Simulation summary

1. a-InGaZnO4 (cooling rate 270 K/ps), O atom (bonded to 1 Ga and 2 Zn at 1.84 to 1.97 Å), defect-free, quenched sample 2: LAK on r²SCAN geometries (remark: such values missed their lab check; a learned potential made the glass; the sign means little, as η is near 1) nuclear quadrupole coupling constant C_Q of ¹⁷O 3.33 MHz
2. amorphous phase of In-Ga-Zn-O with 1:2:1 cation stoichiometry, O atom (bonded to 2 Ga and 1 Zn; 2.73 Å from the defect) at an O vacancy holding two H (charge 0; as two H on metals; the missing O was bonded to 1 In, 2 Ga and 1 Zn; nearest metals Zn at 1.9 Å, Ga at 2.0 Å, In at 2.2 Å, Ga at 3.0 Å and Ga at 3.2 Å): r²SCAN (remark: such values missed their lab check; a learned potential made the glass; includes a lasting rearrangement of the glass) nuclear quadrupole coupling constant C_Q of ¹⁷O 5.00 MHz, ηQ 0.03
3. amorphous phase of In-Ga-Zn-O with 1:3:2 cation stoichiometry, O atom (bonded to 1 In, 2 Ga and 1 Zn; 3.83 Å from the defect) at an O vacancy holding one H (charge -1; as H on metal; the missing O was bonded to 1 Ga and 3 Zn; nearest metals Ga at 1.6 Å, Zn at 1.6 Å, Ga at 2.0 Å, Ga at 3.2 Å and Ga at 3.3 Å): HSE06 on r²SCAN geometries (remark: such values missed their lab check; a learned potential made the glass; it may ionize in a larger cell; metals trap two of the electrons, and in HSE06 such forms are almost never as stable as charge +1) nuclear quadrupole coupling constant C_Q of ¹⁷O 3.77 MHz
4. amorphous In-Zn oxide (In:Zn = 1:3), O atom (bonded to 1 In and 3 Zn; 3.71 Å from the defect) at an O vacancy (charge 0; the missing O was bonded to 2 In and 2 Zn; nearest metals In at 1.4 Å, Zn at 2.1 Å, In at 2.7 Å, Zn at 3.2 Å and Zn at 3.3 Å): LAK on r²SCAN geometries (remark: such values missed their lab check; a learned potential made the glass; includes a lasting rearrangement of the glass; the sign means little, as η is near 1) nuclear quadrupole coupling constant C_Q of ¹⁷O -1.42 MHz
5. amorphous phase of In-Ga-Zn-O with 10:1:1 cation stoichiometry, O atom (bonded to 3 In at 2.04 to 2.06 Å), defect-free, quenched sample 4: LAK on r²SCAN geometries (remark: such values missed their lab check; a learned potential made the glass) nuclear quadrupole coupling constant C_Q of ¹⁷O 3.63 MHz
6. amorphous phase of In-Ga-Zn-O with 2:1:1 cation stoichiometry, O atom (bonded to 2 In and 1 Ga; 3.41 Å from the defect) at an O vacancy (charge +2; the missing O was bonded to 2 In and 1 Ga; nearest metals In at 2.2 Å, Ga at 2.9 Å, Zn at 3.2 Å, In at 3.4 Å and Ga at 3.8 Å): HSE06 on r²SCAN geometries (remark: such values missed their lab check; a learned potential made the glass) nuclear quadrupole coupling constant C_Q of ¹⁷O 5.10 MHz
7. amorphous In-Ga-Zn oxide (In:Ga:Zn = 4:1:1), O atom (bonded to 4 In at 2.13 to 2.28 Å) (the higher in coupling of 2 such), defect-free, quenched sample 2: r²SCAN (remark: such values missed their lab check; a learned potential made the glass) nuclear quadrupole coupling constant C_Q of ¹⁷O 1.48 MHz, ηQ 0.79
8. amorphous Ga2O3, O atom (bonded to 3 Ga; 3.73 Å from the defect) at interstitial H (charge -1; as a hydroxyl; nearest metals Ga at 2.4 Å, Ga at 2.5 Å, Ga at 2.5 Å, Ga at 2.6 Å and Ga at 2.7 Å): LAK on r²SCAN geometries (remark: such values missed their lab check; a learned potential made the glass; metals trap two of the electrons, and in HSE06 such forms are almost never as stable as charge +1; includes a lasting rearrangement of the glass) nuclear quadrupole coupling constant C_Q of ¹⁷O 4.80 MHz
9. amorphous In-Ga oxide (In:Ga = 1:5), O atom (bonded to 1 In and 2 Ga; 2.76 Å from the defect) at an O vacancy holding two H (charge +2; as one H on metal and a hydroxyl; the missing O was bonded to 1 In and 3 Ga; nearest metals Ga at 1.9 Å, Ga at 2.2 Å, Ga at 2.3 Å, In at 2.5 Å and Ga at 3.6 Å): LAK on r²SCAN geometries (remark: such values missed their lab check; a learned potential made the glass) nuclear quadrupole coupling constant C_Q of ¹⁷O 5.76 MHz
10. amorphous In-Ga-O with In:Ga = 3:1, O atom (bonded to 4 In at 2.07 to 2.33 Å), defect-free, quenched sample 1: LAK on r²SCAN geometries (remark: such values missed their lab check; a learned potential made the glass) nuclear quadrupole coupling constant C_Q of ¹⁷O 2.14 MHz
11. amorphous phase of In-Ga-Zn-O with 3:1:2 cation stoichiometry, O atom (bonded to 2 In and 1 Ga at 1.83 to 2.11 Å), defect-free, quenched sample 2: r²SCAN with semicore states (remark: such values missed their lab check; a learned potential made the glass) nuclear quadrupole coupling constant C_Q of ¹⁷O -4.63 MHz
12. amorphous phase of In-Ga-Zn-O with 2:2:1 cation stoichiometry, O atom (bonded to 1 Ga and 3 Zn; 3.99 Å from the defect) at interstitial H (charge +1; as a hydroxyl; nearest metals Ga at 2.5 Å, Zn at 2.6 Å, In at 2.8 Å, In at 2.8 Å and In at 3.0 Å): r²SCAN (remark: such values missed their lab check; a learned potential made the glass) nuclear quadrupole coupling constant C_Q of ¹⁷O -1.95 MHz, ηQ 0.46
13. amorphous phase of In-Ga-Zn-O with 1:1:4 cation stoichiometry, O atom (bonded to 1 In, 1 Ga and 2 Zn; 2.88 Å from the defect) at an O vacancy holding two H (charge 0; as two H on metals; the missing O was bonded to 4 Zn; nearest metals Zn at 1.9 Å, Zn at 2.0 Å, Zn at 2.1 Å, Zn at 2.1 Å and Zn at 3.7 Å): LAK on r²SCAN geometries (remark: such values missed their lab check; a learned potential made the glass; includes a lasting rearrangement of the glass) nuclear quadrupole coupling constant C_Q of ¹⁷O -2.31 MHz
14. amorphous phase of In-Ga-Zn-O with 3:2:1 cation stoichiometry, O atom (bonded to 2 In and 1 Ga at 1.82 to 2.22 Å), defect-free, quenched sample 2: HSE06 on r²SCAN geometries (remark: such values missed their lab check; a learned potential made the glass) nuclear quadrupole coupling constant C_Q of ¹⁷O 4.83 MHz
15. amorphous phase of In-Ga-Zn-O with 4:2:3 cation stoichiometry, O atom (bonded to 2 In and 2 Ga; 3.80 Å from the defect) at an O vacancy (charge +2; the missing O was bonded to 4 In; nearest metals In at 2.3 Å, In at 2.3 Å, In at 2.6 Å, In at 2.6 Å and In at 3.3 Å): LAK on r²SCAN geometries (remark: such values missed their lab check; a learned potential made the glass) nuclear quadrupole coupling constant C_Q of ¹⁷O -1.92 MHz
16. amorphous In-Ga-Zn oxide (In:Ga:Zn = 1:1:2), O atom (bonded to 1 In, 1 Ga and 2 Zn; 3.45 Å from the defect) at interstitial H (charge -1; as a hydroxyl; nearest metals Zn at 2.4 Å, Zn at 2.5 Å, In at 2.7 Å, Zn at 2.8 Å and Zn at 3.3 Å): HSE06 on r²SCAN geometries (remark: such values missed their lab check; a learned potential made the glass; metals trap two of the electrons, and in HSE06 such forms are almost never as stable as charge +1; includes a lasting rearrangement of the glass) nuclear quadrupole coupling constant C_Q of ¹⁷O 2.98 MHz
17. amorphous In-Zn-O with In:Zn = 1:1, O atom (bonded to 3 In and 1 Zn; 3.48 Å from the defect) at interstitial H (charge +1; as a hydroxyl; nearest metals Zn at 2.4 Å, Zn at 2.6 Å, In at 2.6 Å, In at 2.8 Å and In at 3.0 Å): r²SCAN (remark: such values missed their lab check; a learned potential made the glass) nuclear quadrupole coupling constant C_Q of ¹⁷O 2.38 MHz, ηQ 0.78
18. amorphous phase of In-Ga-Zn-O with 3:1:1 cation stoichiometry, O atom (bonded to 1 In and 2 Ga; to 2 In and 2 Ga without the defect; 1.95 Å from the defect) at an O vacancy (charge +2; the missing O was bonded to 1 In and 2 Ga; nearest metals Ga at 2.0 Å, In at 2.1 Å, Ga at 2.3 Å, Zn at 2.7 Å and In at 3.4 Å): LAK on r²SCAN geometries (remark: such values missed their lab check; a learned potential made the glass) nuclear quadrupole coupling constant C_Q of ¹⁷O 5.03 MHz